Relaxed structures from a DFT study of VAl3 (I4/mmm); D022 structure, in tension along [001]

They can include metastable forms, forms that only their symmetry keeps from distorting, and reference structures, such as a clean host or a free molecule. Many lattices were held, and may come from another functional.

The crystal (VAl3), relaxed in r2SCAN with its tensile strain held at 1% and its other strains free:
{"group": "I4/mmm", "cell": {"a": 3.737, "c": 8.317}, "sites": [["Al", "2b", 0, 0, 0.5], ["Al", "4d", 0, 0.5, 0.25], ["V", "2a", 0, 0, 0]]}

The crystal (VAl3), relaxed in r2SCAN with its tensile strain held at 2.5% and its other strains free:
{"group": "I4/mmm", "cell": {"a": 3.73, "c": 8.44}, "sites": [["Al", "2b", 0, 0, 0.5], ["Al", "4d", 0, 0.5, 0.25], ["V", "2a", 0, 0, 0]]}

The crystal (VAl3), relaxed in r2SCAN with its tensile strain held at 5% and its other strains free:
{"group": "I4/mmm", "cell": {"a": 3.72, "c": 8.646}, "sites": [["Al", "2b", 0, 0, 0.5], ["Al", "4d", 0, 0.5, 0.25], ["V", "2a", 0, 0, 0]]}

The crystal (VAl3), relaxed in r2SCAN with its tensile strain held at 7.5% and its other strains free:
{"group": "I4/mmm", "cell": {"a": 3.713, "c": 8.852}, "sites": [["Al", "2b", 0, 0, 0.5], ["Al", "4d", 0, 0.5, 0.25], ["V", "2a", 0, 0, 0]]}

The crystal (VAl3), relaxed in r2SCAN with its tensile strain held at 10% and its other strains free:
{"group": "I4/mmm", "cell": {"a": 3.707, "c": 9.058}, "sites": [["Al", "2b", 0, 0, 0.5], ["Al", "4d", 0, 0.5, 0.25], ["V", "2a", 0, 0, 0]]}

The crystal (VAl3), relaxed in r2SCAN with its tensile strain held at 12.5% and its other strains free:
{"group": "I4/mmm", "cell": {"a": 3.703, "c": 9.264}, "sites": [["Al", "2b", 0, 0, 0.5], ["Al", "4d", 0, 0.5, 0.25], ["V", "2a", 0, 0, 0]]}

The crystal (VAl3), relaxed in r2SCAN with its tensile strain held at 15% and its other strains free:
{"group": "I4/mmm", "cell": {"a": 3.699, "c": 9.469}, "sites": [["Al", "2b", 0, 0, 0.5], ["Al", "4d", 0, 0.5, 0.25], ["V", "2a", 0, 0, 0]]}

The crystal (VAl3), relaxed in r2SCAN with its tensile strain held at 17.5% and its other strains free:
{"group": "I4/mmm", "cell": {"a": 3.696, "c": 9.675}, "sites": [["Al", "2b", 0, 0, 0.5], ["Al", "4d", 0, 0.5, 0.25], ["V", "2a", 0, 0, 0]]}

The crystal (VAl3), relaxed in r2SCAN with its tensile strain held at 20% and its other strains free:
{"group": "I4/mmm", "cell": {"a": 3.693, "c": 9.881}, "sites": [["Al", "2b", 0, 0, 0.5], ["Al", "4d", 0, 0.5, 0.25], ["V", "2a", 0, 0, 0]]}

The crystal (VAl3), relaxed in r2SCAN with its tensile strain held at 22.5% and its other strains free:
{"group": "I4/mmm", "cell": {"a": 3.69, "c": 10.087}, "sites": [["Al", "2b", 0, 0, 0.5], ["Al", "4d", 0, 0.5, 0.25], ["V", "2a", 0, 0, 0]]}

The crystal (VAl3), relaxed in r2SCAN with its tensile strain held at 27.5% and its other strains free:
{"group": "I4/mmm", "cell": {"a": 3.683, "c": 10.499}, "sites": [["Al", "2b", 0, 0, 0.5], ["Al", "4d", 0, 0.5, 0.25], ["V", "2a", 0, 0, 0]]}

The crystal (VAl3), relaxed in r2SCAN with its tensile strain held at 30% and its other strains free:
{"group": "I4/mmm", "cell": {"a": 3.68, "c": 10.705}, "sites": [["Al", "2b", 0, 0, 0.5], ["Al", "4d", 0, 0.5, 0.25], ["V", "2a", 0, 0, 0]]}

The crystal (VAl3), relaxed in r2SCAN with its tensile strain held at 32.5% and its other strains free:
{"group": "I4/mmm", "cell": {"a": 3.676, "c": 10.91}, "sites": [["Al", "2b", 0, 0, 0.5], ["Al", "4d", 0, 0.5, 0.25], ["V", "2a", 0, 0, 0]]}

The crystal (VAl3), relaxed in r2SCAN with its tensile strain held at 25% and its other strains free:
{"group": "I4/mmm", "cell": {"a": 3.687, "c": 10.293}, "sites": [["Al", "2b", 0, 0, 0.5], ["Al", "4d", 0, 0.5, 0.25], ["V", "2a", 0, 0, 0]]}

The crystal (VAl3), relaxed in PBEsol with its tensile strain held at 1% and its other strains free:
{"group": "I4/mmm", "cell": {"a": 3.735, "c": 8.332}, "sites": [["Al", "2b", 0, 0, 0.5], ["Al", "4d", 0, 0.5, 0.25], ["V", "2a", 0, 0, 0]]}

The crystal (VAl3), relaxed in PBEsol with its tensile strain held at 2.5% and its other strains free:
{"group": "I4/mmm", "cell": {"a": 3.728, "c": 8.456}, "sites": [["Al", "2b", 0, 0, 0.5], ["Al", "4d", 0, 0.5, 0.25], ["V", "2a", 0, 0, 0]]}

The crystal (VAl3), relaxed in PBEsol with its tensile strain held at 5% and its other strains free:
{"group": "I4/mmm", "cell": {"a": 3.719, "c": 8.662}, "sites": [["Al", "2b", 0, 0, 0.5], ["Al", "4d", 0, 0.5, 0.25], ["V", "2a", 0, 0, 0]]}

The crystal (VAl3), relaxed in PBEsol with its tensile strain held at 7.5% and its other strains free:
{"group": "I4/mmm", "cell": {"a": 3.712, "c": 8.868}, "sites": [["Al", "2b", 0, 0, 0.5], ["Al", "4d", 0, 0.5, 0.25], ["V", "2a", 0, 0, 0]]}

The crystal (VAl3), relaxed in PBEsol with its tensile strain held at 10% and its other strains free:
{"group": "I4/mmm", "cell": {"a": 3.707, "c": 9.075}, "sites": [["Al", "2b", 0, 0, 0.5], ["Al", "4d", 0, 0.5, 0.25], ["V", "2a", 0, 0, 0]]}

The crystal (VAl3), relaxed in PBEsol with its tensile strain held at 12.5% and its other strains free:
{"group": "I4/mmm", "cell": {"a": 3.702, "c": 9.281}, "sites": [["Al", "2b", 0, 0, 0.5], ["Al", "4d", 0, 0.5, 0.25], ["V", "2a", 0, 0, 0]]}

The crystal (VAl3), relaxed in PBEsol with its tensile strain held at 15% and its other strains free:
{"group": "I4/mmm", "cell": {"a": 3.698, "c": 9.487}, "sites": [["Al", "2b", 0, 0, 0.5], ["Al", "4d", 0, 0.5, 0.25], ["V", "2a", 0, 0, 0]]}

The crystal (VAl3), relaxed in PBEsol with its tensile strain held at 17.5% and its other strains free:
{"group": "I4/mmm", "cell": {"a": 3.695, "c": 9.693}, "sites": [["Al", "2b", 0, 0, 0.5], ["Al", "4d", 0, 0.5, 0.25], ["V", "2a", 0, 0, 0]]}

The crystal (VAl3), relaxed in PBEsol with its tensile strain held at 20% and its other strains free:
{"group": "I4/mmm", "cell": {"a": 3.691, "c": 9.9}, "sites": [["Al", "2b", 0, 0, 0.5], ["Al", "4d", 0, 0.5, 0.25], ["V", "2a", 0, 0, 0]]}

The crystal (VAl3), relaxed in PBEsol with its tensile strain held at 22.5% and its other strains free:
{"group": "I4/mmm", "cell": {"a": 3.689, "c": 10.106}, "sites": [["Al", "2b", 0, 0, 0.5], ["Al", "4d", 0, 0.5, 0.25], ["V", "2a", 0, 0, 0]]}

The crystal (VAl3), relaxed in PBEsol with its tensile strain held at 27.5% and its other strains free:
{"group": "I4/mmm", "cell": {"a": 3.682, "c": 10.518}, "sites": [["Al", "2b", 0, 0, 0.5], ["Al", "4d", 0, 0.5, 0.25], ["V", "2a", 0, 0, 0]]}

The crystal (VAl3), relaxed in PBEsol with its tensile strain held at 30% and its other strains free:
{"group": "I4/mmm", "cell": {"a": 3.678, "c": 10.725}, "sites": [["Al", "2b", 0, 0, 0.5], ["Al", "4d", 0, 0.5, 0.25], ["V", "2a", 0, 0, 0]]}

The crystal (VAl3), relaxed in PBEsol with its tensile strain held at 25% and its other strains free:
{"group": "I4/mmm", "cell": {"a": 3.686, "c": 10.312}, "sites": [["Al", "2b", 0, 0, 0.5], ["Al", "4d", 0, 0.5, 0.25], ["V", "2a", 0, 0, 0]]}

The crystal (VAl3), relaxed in RPBE with its tensile strain held at 1% and its other strains free:
{"group": "I4/mmm", "cell": {"a": 3.789, "c": 8.445}, "sites": [["Al", "2b", 0, 0, 0.5], ["Al", "4d", 0, 0.5, 0.25], ["V", "2a", 0, 0, 0]]}

The crystal (VAl3), relaxed in RPBE with its tensile strain held at 2.5% and its other strains free:
{"group": "I4/mmm", "cell": {"a": 3.782, "c": 8.571}, "sites": [["Al", "2b", 0, 0, 0.5], ["Al", "4d", 0, 0.5, 0.25], ["V", "2a", 0, 0, 0]]}

The crystal (VAl3), relaxed in RPBE with its tensile strain held at 5% and its other strains free:
{"group": "I4/mmm", "cell": {"a": 3.773, "c": 8.78}, "sites": [["Al", "2b", 0, 0, 0.5], ["Al", "4d", 0, 0.5, 0.25], ["V", "2a", 0, 0, 0]]}

The crystal (VAl3), relaxed in RPBE with its tensile strain held at 7.5% and its other strains free:
{"group": "I4/mmm", "cell": {"a": 3.766, "c": 8.989}, "sites": [["Al", "2b", 0, 0, 0.5], ["Al", "4d", 0, 0.5, 0.25], ["V", "2a", 0, 0, 0]]}

The crystal (VAl3), relaxed in RPBE with its tensile strain held at 10% and its other strains free:
{"group": "I4/mmm", "cell": {"a": 3.761, "c": 9.198}, "sites": [["Al", "2b", 0, 0, 0.5], ["Al", "4d", 0, 0.5, 0.25], ["V", "2a", 0, 0, 0]]}

The crystal (VAl3), relaxed in RPBE with its tensile strain held at 12.5% and its other strains free:
{"group": "I4/mmm", "cell": {"a": 3.755, "c": 9.407}, "sites": [["Al", "2b", 0, 0, 0.5], ["Al", "4d", 0, 0.5, 0.25], ["V", "2a", 0, 0, 0]]}

The crystal (VAl3), relaxed in RPBE with its tensile strain held at 15% and its other strains free:
{"group": "I4/mmm", "cell": {"a": 3.753, "c": 9.616}, "sites": [["Al", "2b", 0, 0, 0.5], ["Al", "4d", 0, 0.5, 0.25], ["V", "2a", 0, 0, 0]]}

The crystal (VAl3), relaxed in RPBE with its tensile strain held at 17.5% and its other strains free:
{"group": "I4/mmm", "cell": {"a": 3.75, "c": 9.825}, "sites": [["Al", "2b", 0, 0, 0.5], ["Al", "4d", 0, 0.5, 0.25], ["V", "2a", 0, 0, 0]]}

The crystal (VAl3), relaxed in RPBE with its tensile strain held at 20% and its other strains free:
{"group": "I4/mmm", "cell": {"a": 3.745, "c": 10.034}, "sites": [["Al", "2b", 0, 0, 0.5], ["Al", "4d", 0, 0.5, 0.25], ["V", "2a", 0, 0, 0]]}

The crystal (VAl3), relaxed in RPBE with its tensile strain held at 22.5% and its other strains free:
{"group": "I4/mmm", "cell": {"a": 3.743, "c": 10.243}, "sites": [["Al", "2b", 0, 0, 0.5], ["Al", "4d", 0, 0.5, 0.25], ["V", "2a", 0, 0, 0]]}

The crystal (VAl3), relaxed in RPBE with its tensile strain held at 27.5% and its other strains free:
{"group": "I4/mmm", "cell": {"a": 3.736, "c": 10.661}, "sites": [["Al", "2b", 0, 0, 0.5], ["Al", "4d", 0, 0.5, 0.25], ["V", "2a", 0, 0, 0]]}

The crystal (VAl3), relaxed in RPBE with its tensile strain held at 30% and its other strains free:
{"group": "I4/mmm", "cell": {"a": 3.732, "c": 10.87}, "sites": [["Al", "2b", 0, 0, 0.5], ["Al", "4d", 0, 0.5, 0.25], ["V", "2a", 0, 0, 0]]}

The crystal (VAl3), relaxed in RPBE with its tensile strain held at 25% and its other strains free:
{"group": "I4/mmm", "cell": {"a": 3.74, "c": 10.452}, "sites": [["Al", "2b", 0, 0, 0.5], ["Al", "4d", 0, 0.5, 0.25], ["V", "2a", 0, 0, 0]]}
